Compound & Space group & Case & Theory & Result \\
\hline
Bi4Sb2Te9 & C2/m & sheet, 1 layer & PBE+D3(BJ) & cleaving energy 0.45 J/m² \\
silica & - & (110) film, film thickness ~11 Å & LDA & calculated band gap E$_g$ 3.60 eV \\